DFT results

gaseous Fe(CO)3(py), name: tricarbonyl(pyridine)iron / ωB97X-D3(BJ) / centre-to-ligand Fe–C distance: 1.839 Å / d(Fe–N): 2.065 Å / C–Fe–C angle: 98 deg / minimum C-Fe-N angle: 118 deg / ∠(C–Fe–N)_max: 120 deg